With DFT-PBEsol, we obtain for V8Mo4Cr [C2/m] (remark: without LO-TO splitting) a highest zone-center phonon of 295 cm-1.
With PBEsol+SOC, we obtain for ZnNi2Co (100) [I4/mmm, tetragonal] (t_film = 3.5 Å) a magnetic moment of 0.65 μB/atom.
With DFT (LDA), we obtain for a neutral Sr vacancy in SrAuZnSi2 [I-4m2] (25-atom cell) a density of states within about 0.4 eV of the Fermi level of 0.290 states/eV per atom.
With r²SCAN+rVV10, we obtain for a substitutional F impurity at the N site (FN) (site 1 of 3) in CrTi4C2N3 [R3m, rhombohedral] (1 of 12 replaced) a density of states within about 0.4 eV of the Fermi level of 0.303 states/eV per atom, a spin polarisation near the Fermi level of -11.62 % and a largest spin moment on one atom of 2.433 μB.
With DFT-HSE06, we obtain for Ni3Pt [C2/m, monoclinic] a density of states within about 0.2 eV of the Fermi level of 0.258 states/eV per atom, a spin polarisation near the Fermi level of -11.62 % and a largest spin moment on one atom of 1.104 μB.
Calculations on a free-standing 2D crystal of TeSe2 [R-3m, rhombohedral] (thickness of 2 layers) with rSCAN yield an ionization potential of 5.71 eV.
With DFT-r2SCAN, we obtain for WYO4 (010) [Cmmm, orthorhombic] (t_film = 3.4 Å) a mean distance to the nearest neighbour of 2.029 Å, a distance between the film's outermost nuclei of 2.316 Å and a shortest distance between two atoms of 1.992 Å.
Calculations on V2WNbS5Te3 [Pm, monoclinic] with HSE06+D3(BJ) (remark: doubtful: the run may have ended in a false, metastable or unconverged electronic or spin state) yield a magnetic moment of 0.16 μB/atom.
Calculations on a neutral Au vacancy in Pt3Au [R-3m] (36-atom cell, Pt-rich) with DFT-r2SCAN yield a formation energy of 0.53 eV.
With DFT-HSE06, we obtain for Na2AgTl3S6 [C2/m] (remark: doubtful) an electron effective mass of 0.48 m_e.
With HISS, we obtain for BaN3Cl (010) [P2_1/m, monoclinic] (t_film = 6.7 Å) a calculated band gap of 5.79 eV.
Calculations on Mn2VNb (110) [P4/mmm, tetragonal] (t_film = 4.1 Å) with DFT-PBEsol (remark: doubtful) yield a surface energy of 2.80 J/m2.